Relaxed structures from a DFT study of a free-standing (110) film of 6 cation layers cut from tetragonal (P42/nmc) HfO2; indexed on a 3.6 × 3.6 × 5.2 Å cell, bare

They can include metastable forms, forms that only their symmetry keeps from distorting, and reference structures, such as a clean host or a free molecule. Many lattices were held, and may come from another functional. Learned potentials proposed many of the starting structures, and made any amorphous part.

A film (12 Hf and 24 O atoms), relaxed in r2SCAN+rVV10:
36
Lattice="5.0421 0 0 0 5.1571 0 0 0 29.1" pbc="T T F"
O 1.354 3.971 7.017
O 3.835 1.558 7.269
Hf 2.534 0.105 7.954
Hf 0.112 2.775 8.141
O 4.076 4.36 8.815
O 1.447 1.435 9.044
O 1.481 4.059 9.545
O 4.162 1.922 9.985
Hf 0.155 0.144 10.5
Hf 2.536 2.812 10.805
O 3.48 4.662 11.377
O 1.252 1.386 11.796
O 1.025 3.977 12.056
O 3.417 2.32 12.595
Hf 2.592 0.241 13.068
Hf 0.218 2.589 13.396
O 4.44 0.543 13.872
O 1.849 4.054 14.499
O 1.595 1.454 14.612
O 4.352 3.393 15.028
Hf 0.362 5.134 15.63
Hf 2.667 2.661 15.97
O 4.058 1.206 16.514
O 1.141 3.693 16.982
O 1.487 1.089 17.283
O 3.547 3.501 17.686
Hf 5.018 2.164 18.239
Hf 2.235 4.77 18.599
O 3.772 0.87 19.146
O 0.795 3.594 19.508
O 1.101 1.071 20.039
O 3.183 3.858 20.354
Hf 4.597 5.137 20.972
Hf 1.928 2.598 21.167
O 3.414 1.331 21.841
O 0.713 3.868 22.083
